Simulation summary

Formula, Space group, Case, Functional, Remark, net magnetic moment μ [Bohr magnetons per atom]
Fe3Pt2Ni, C2/m, "(100) surface, 6.4 Å film", GAM, -, 1.8
HoPd2Si2(100) surface, "I4/mmm, No. 139", t_film = 4.1 Å, r²SCAN, doubtful: the cell isn't fully relaxed, 0.7
Ag2MoBr6, "R-3, No. 148", "sheet, number of layers: 2", r2SCAN+rVV10, -, 0.2
MgMnRhPt(110) surface, "F-43m, No. 216", t_film = 4.3 Å, PBEsol+SOC, -, 1.0
NiVO4(110) surface, "C2/m, No. 12", t_film = 10.5 Å, GGA-PBEsol, -, 0.1
CrCl3, -, sheet, HSE, -, 0.8
BaMnF4, Cmc21, "(010) surface, 22.6 Å film", r²SCAN, not the ground state, 0.8
MnCu2Al Heusler alloy(110) surface, -, t_film = 4.1 Å, GGA-PBEsol, -, 1.0
KUF6(11-20) surface, "R-3, No. 148", t_film = 7.7 Å, HISS, -, 0.1
Co2Cu5(100) surface, "Immm, No. 71", t_film = 3.7 Å, r2SCAN+rVV10, -, 0.6
MnBe3Se4, P-43m, -, HSE, not the ground state, 0.6
MgInVCl6, P312, "(11-20) surface, 6.3 Å film", optB88-vdW, -, 0.2
Na2CuF4, "P21/c, No. 14", -, LDA, -, 0.1
PdCo2Ge2(100) surface, "P4/mbm, No. 127", t_film = 10.2 Å, LDA, -, 0.1
RuInO4, -, "(001) film, roughly 8 angstroms thick, using the ordered phase's crystallographic axes", GGA-PBEsol, not the ground state, 0.1
Pt4NiCu4(001) surface, "I4/mmm, No. 139", t_film = 3.7 Å, LDA, -, 0.1
Co2Ni, I41/amd, "(101) surface, 10.3 Å film", r²SCAN, -, 1.5
CoPt2(110) surface, "I41/amd, No. 141", t_film = 4.0 Å, PBEsol+SOC, -, 0.9
AmCl3, "P63/m, No. 176", -, TASK, -, 1.5
Fe2Pd8Au, -, "(001) film, thickness ≈ 12 Å, indices referred to the ordered cell, Pt substituted for the outermost Pd", r²SCAN, -, 0.9
Co3Ni3In2, "Fmmm, No. 69", -, r²SCAN, -, 0.7
CoNiCu2, "R-3m, No. 166", -, HISS, "doubtful: the cells may be in different spin or electronic states, so their differences needn't come from the stated change", 0.7
Cu5Al, -, "(10-10) film, ~8 Å slab cut parallel to {11-20} of the hexagonal parent structure, with Co occupying the outermost Cu sites", r²SCAN, -, 0.6
Nb2MoCo(110) surface, "Fm-3m, No. 225", t_film = 4.4 Å, HSE, -, 0.3
Fe3N2, Pnma, -, r²SCAN, -, 1.7
GdAlO3 perovskite(100) surface, -, t_film = 8.0 Å, HSE, -, 1.4
Co2Pt, "I4/mmm, No. 139", -, HSE, -, 1.5
FePt4Ni3, "I4/mmm, No. 139", -, HSE, -, 1.0
TaNb2W2Mo, -, "(100) film, thickness ≈ 10 Å, indices referred to the ordered cell, Co substituted for the outermost Mo", EV93, -, 0.1
Cs2MnBr6, Fm-3m, "(111) surface, 12.2 Å film", TASK, -, 0.3
Mn4CuS8, "F-43m, No. 216", -, WC, not the ground state, 0.9
Tl2VF6, "Fm-3m, No. 225", -, HSE, -, 0.1